| compound | symmetry | system | functional | remark | result | experimental value |
|---|---|---|---|---|---|---|
| trigonal Mn2Ga2Sn(10-10) | P-3m1, No. 164 | 3.8 Å film | r2SCAN | - | average distance from each atom to its closest neighbor 2.596 Å; distance between the top and bottom atomic planes of the slab 2.821 Å; minimum interatomic distance 2.561 Å | - |
| tetragonal FeCo3Ni12 | P4/mmm, No. 123 | manganese substitutional on cobalt (site 1 of 2), 16.7% Mn | r2SCAN | - | lattice constant a 3.491 Å; unit-cell parameter c 14.12 Å; average bond length at the dopant site (12 nearest neighbors) 2.493 Å; relative change in volume per atom 0.599 % | - |
| Mg3Cd2ZnSe6 | P3m1 | neutral Cd vacancy (site 1 of 2), 48-atom cell, from the pure elements | r2SCAN | doubtful | formation energy E_f 3.81 eV | - |
| SiO2 | P1 | - | DD-r²SCANH | - | calculated largest E_g near the Fermi energy 11.04 eV; calculated energy separation between the highest filled and lowest empty states 11.04 eV | SiO2 (quartz, P3121): band gap 9.0 eV (approximate) |
| CaPtSi | Pnma | (010) surface, 4.3 Å film | rev-vdW-DF2 | - | E_surf 1.08 J m⁻² | - |
| triclinic ScBiO3 | P-1, No. 2 | - | r2SCAN | - | calculated largest E_g near the Fermi energy 2.644 eV; calculated energy separation between the highest filled and lowest empty states 2.644 eV | - |
| La2MnNiO6 | P21/c | (010) surface, 5.4 Å film | r²SCAN+rVV10 | - | E_surf 1.62 J m⁻² | - |
| hexagonal Li2ZnSi(0001) | P63/mmc, No. 194 | 4.1 Å film | PBEsol | - | E_surf 0.46 J m⁻² | - |
| HfNiZn11 | P-1 | neutral C interstitial, 26-atom cell, from the pure elements | r²SCAN+rVV10 | - | formation energy E_f 1.68 eV | - |
| orthorhombic FeCoNi6 | Cmcm, No. 63 | - | r2SCAN | - | net spin moment 1.17 μB per atom | - |
| C15 PuIr2 | - | neutral plutonium vacancy defect, 24-atom cell, Pu-rich | BEEF-vdW | doubtful: it includes the strain energy of another functional's geometry | formation energy E_f 3.31 eV | - |
| A15 V3Co | - | lead substitutional on vanadium, 1 in 24 | PBEsol | - | substitution energy E_sub 2.26 eV | - |